Sr<sub>2</sub>TiIrO<sub>6</sub> (space group C2/m) / MACE-MPA-0 (machine-learned potential) / mean atomic volume: 12.5 Å3/atom
Fe<sub>2</sub>Pd<sub>3</sub>Ni<sub>3</sub> (space group Pmmm) / r2SCAN+rVV10 / theoretical bandgap energy: 0.00 eV
Os4Rh5 (space group I4/mmm), on the lattice of Os4Pt5 / HSE / density of states N(E) averaged over approximately E<sub>F</sub> ± 0.2 eV: 0.642 states/eV per atom
Ag<sub>2</sub>HgSiSe<sub>2</sub>Te<sub>2</sub> (space group Pm) / HSE / theoretical bandgap energy: 0.57 eV
In<sub>2</sub>GaBP<sub>4</sub> (space group Aem2) / HSE / mean atomic volume: 20.1 Å3/atom
BeNaAgSiSe<sub>4</sub> (space group I-4), I-4 configuration, 33% heteroatomic pairs / r²SCAN / total energy with respect to the I-4 configuration with 100% unlike-atom pairs: 85.66 meV atom⁻¹
TaAg8 (space group I4/mmm), -0.8% biaxial strain in the (001) plane / HSE / density of states N(E) averaged over approximately E<sub>F</sub> ± 0.2 eV: 0.480 states/eV per atom
Hf2Co6C (space group Fm-3m) / WC (remark: doubtful: the run may have ended in a false, metastable or unconverged electronic or spin state) / density of states N(E) averaged over approximately E<sub>F</sub> ± 0.2 eV: 0.964 states/eV per atom / largest local spin magnetic moment μ<sub>spin</sub>: 0.000 μB
Ba<sub>4</sub>Zn<sub>6</sub>TlInSn<sub>8</sub> (space group I-42m) / GGA-PBEsol / enthalpy of formation: -0.42 eV atom⁻¹
La<sub>4</sub>FeCuCo<sub>2</sub>Ge<sub>8</sub> (space group Cm), 5 GPa / r²SCAN / distance from germanium to the furthest atom in its first coordination sphere: 2.553 Å / relative volume change: -4.474 %
Hf3Au5 (space group P4/mmm) / BEEF-vdW / mean atomic volume: 19.2 Å3/atom
BaGa<sub>2</sub>GeO<sub>6</sub> (space group R3), R3 configuration, 33% heteroatomic pairs / GGA-PBEsol / mean atomic volume: 14.2 Å3/atom
Rh2CoPtAl4 (space group R-3m), +1% biaxial strain in the (0001) plane / GGA-PBEsol / density of states N(E) averaged over approximately E<sub>F</sub> ± 0.2 eV: 0.496 states/eV per atom / spin polarization near the Fermi level: 19.79 % / largest local spin magnetic moment μ<sub>spin</sub>: 0.636 μB / E<sub>strained</sub> − E<sub>unstrained</sub>: 3.030 meV atom⁻¹ / mean biaxial stress (tension positive): 3.843 GPa
MnSn<sub>2</sub>TaO<sub>8</sub> (space group Immm) / GGA-PBEsol / mean atomic volume: 11.6 Å3/atom
Ni<sub>9</sub>ZnGa<sub>2</sub> (space group P4/mmm) / r²SCAN / theoretical bandgap energy: 0.00 eV
AlCu<sub>5</sub> (space group P2/m) / GGA-PBEsol / lowest zone-center optical phonon frequency (negative if imaginary): 84.27 1/cm
Rb<sub>2</sub>TlPO<sub>4</sub> (space group Imm2) / r²SCAN / enthalpy of formation: -2.16 eV atom⁻¹
Rb3TaS4 (space group I-43m), on the lattice of Rb3TaSe4 / HSE / mean NN distance: 2.716 Å / mean first-shell distance ⟨R⟩ for the S site: 2.284 Å
LaLuAsBi (space group R3m), +3% equibiaxial strain in (0001) / GGA-PBEsol / density of states N(E) averaged over approximately E<sub>F</sub> ± 0.2 eV: 0.170 states/eV per atom / Fermi velocity averaged over the Fermi surface: 5.545 10⁵ m/s / E<sub>strained</sub> − E<sub>unstrained</sub>: 13.71 meV atom⁻¹ / mean biaxial stress (tension positive): 2.570 GPa
Co2NiCu (space group P21/m), +1.5% uniaxial strain along [100] / HSE (remark: doubtful: the run may have ended in a false, metastable or unconverged electronic or spin state) / density of states N(E) averaged over approximately E<sub>F</sub> ± 0.2 eV: 0.331 states/eV per atom / spin polarization near the Fermi level: -41.77 % / largest local spin magnetic moment μ<sub>spin</sub>: 2.203 μB
SrAu<sub>2</sub>GeS<sub>4</sub> (space group I222) / revPBE0 / median energy of optical excitations: 6.714 eV
Sr<sub>2</sub>PtZn (space group R3m) / rMS-RPBEl (remark: doubtful: it includes the strain energy of another functional's geometry) / enthalpy of formation: -0.55 eV atom⁻¹
SrZn<sub>2</sub>O<sub>3</sub> (space group Immm) / r²SCAN / theoretical smallest direct gap: 2.497 eV
Hf<sub>4</sub>BC<sub>3</sub> (space group Pm-3m), uniaxial strain ∥ [111]: +1.6% / PET-MAD-S 1.6 (machine-learned potential) / mean atomic volume: 13.0 Å3/atom